Calculated properties

Task: estimate the PET-MAD-S 1.6 (machine-learned potential) result for the (11-20) surface of Ba2AuSi (space group R3m) (6.7 Å film).
Answer: surface energy γ 0.55 J m-2

Task: estimate the DFT (PBEsol) result for a (0 1 0)-oriented Fe5As surface (space group Cmmm) (17.8 Å film).
Answer: net magnetic moment μ 1.71 μB per atom

Task: estimate the DFT (PBEsol) result for SrMg4Ag2 (space group P4_2/mnm).
Answer: formation energy per atom -0.21 eV/atom

Task: estimate the PET-OMat-S (machine-learned potential) result for V4Cr2Mn3 (space group P-3m1).
Answer: Hill-averaged shear modulus GH 98.77 GPa, VRH-averaged elastic modulus E 256.4 GPa, elastic constant C11 335.8 GPa, elastic constant C12 140.6 GPa, elastic constant C13 158.8 GPa and elastic constant C33 317.3 GPa

Task: estimate the hybrid DFT (HSE06) result for a neutral Al-on-In antisite defect (AlIn) in ordered In0.25Al0.75N (space group Cmmm) (32-atom cell).
Answer: calculated largest gap near EF 4.429 eV and calculated gap between the highest occupied and lowest unoccupied levels 4.429 eV

Task: estimate the r2SCAN+rVV10 result for As substituting for C (AsC) in a sheet of CoC4N2H4Cl2 (1 in 8) (remark: doubtful).
Answer: electron affinity (EA) 4.89 eV

Q: What does hybrid DFT (HSE06) give for a (0 0 1)-oriented NbAu2 surface (space group I4/mmm) (12.1 Å film) (remark: doubtful)?
A: The D(E) averaged from about 0.2 eV below to about 0.2 eV above EF is 0.596 states/eV per atom.

Task: estimate the LAK result for a neutral S vacancy (VS) (next to 3 Cd and 1 Mg) in Mg2Cd3HgS6 (space group Cm) (36-atom cell, from the pure elements) (remark: doubtful: it includes the strain energy of another functional's geometry).
Answer: formation energy E_f 2.85 eV

Task: estimate the DFT (r2SCAN) result for a neutral Ge vacancy (VGe) (site 1 of 5) in SnGe11 (space group C222) (24-atom cell).
Answer: average nearest-neighbor outward relaxation at the defect site -0.131 Å and max. displacement of host atoms 0.236 Å

Task: estimate the HSE06+D3(BJ) result for an isolated sheet of ZrSnTe4 (space group Cmc2_1) (2 layers).
Answer: electron affinity (EA) 3.93 eV

Q: What does hybrid DFT (HSE06) give for CdAs2 (space group P4_12_12)?
A: The calculated bandgap energy is 1.47 eV.
Experimentally, CdAs2 (tetragonal, I4122) has a band gap of 1.0 eV.

Q: What does HSE12s give for AgTaN2 (space group I-42d)?
A: The direction-averaged hole mass mh (harmonic mean) is 0.849 m₀.

Q: What does DFT (r2SCAN) give for a (11-20)-oriented BaMg2Ag4Zn surface (space group R-3m) (11.5 Å film)?
A: The surface energy γ is 0.70 J m-2.

Task: estimate the SevenNet-l3i5 (machine-learned potential) result for a neutral Cu vacancy in Cu6SnO8 (space group Fm-3m) (30-atom cell, from the pure elements).
Answer: formation energy E_f 1.39 eV

Task: estimate the DFT (PBEsol) result for a neutral Ta vacancy (Vac_Ta) (site 4 of 5) in Ta5VCN5 (space group P3m1) (48-atom cell, from the pure elements).
Answer: formation energy E_f 4.28 eV

Q: What does HISS give for a (1 1 0)-oriented Tl2Cu2GeTe4 surface (space group Fmm2) (4.1 Å film)?
A: The calculated bandgap energy is 1.34 eV.

Q: What does DFT (PBEsol) give for a (0001) film of AuCu2Sn4 (about 9 Å thick (on the ordered crystal's own axes), with In for the outermost Sn)?
A: The D(E) averaged from about 0.2 eV below to about 0.2 eV above EF is 0.485 states/eV per atom.

Task: estimate the DFT (r2SCAN) result for Cu3Au-type PtNi3.
Answer: net spin magnetisation per cell 22.84 μB and maximum spin magnetic moment on a single atom 0.879 μB

Q: What does WC give for FeNi5P (space group P4/mmm)?
A: The calculated bandgap energy is 0.00 eV.

Q: What does DFT (r2SCAN) give for La substituting for Sr (LaSr) (site 3 of 5) in ordered Sr1.25Ca0.75Si (space group Pm) (1 in 10)?
A: The unit-cell parameter a is 8.052 Å, the lattice parameter b is 4.958 Å, the cell parameter along the c axis is 9.259 Å, the ⟨d⟩ from the doped site to its 11 NNs is 3.585 Å and the relative change in volume per atom is -0.775 %.

Q: What does DFT (r2SCAN) give for As substituting for Ge (AsGe) in Zr4NiGe (space group I422) (1 in 4)?
A: The energy of substitution is -0.98 eV.

Task: estimate the vdW-DF3-opt1 result for a neutral In-on-Ru antisite in Y6RuIn2 (space group P-62m) (54-atom cell, from the pure elements) (remark: doubtful: it includes the strain energy of another functional's geometry).
Answer: formation energy E_f 0.00 eV

Task: estimate the TM result for a (110) film of MnNi2Al3 (about 8 Å thick).
Answer: D(E) averaged from about 0.2 eV below to about 0.2 eV above EF 0.422 states/eV per atom, spin polarisation near the Fermi level 0.60 % and maximum spin magnetic moment on a single atom 3.159 μB

Task: estimate the hybrid DFT (HSE06) result for BaSrFe2Rh2P4 (space group C222).
Answer: D(E) averaged from about 0.4 eV below to about 0.4 eV above EF 0.257 states/eV per atom, Hill-averaged shear modulus GH 60.84 GPa, VRH-averaged elastic modulus E 151.6 GPa, highest Γ-point phonon frequency of the simulation cell 448.1 cm⁻¹, energy relative to the composition-weighted average of BaFeRhP2 and SrFeRhP2 in their I-4m2 forms 6.742 meV atom⁻¹ and VRH Poisson's ratio 0.246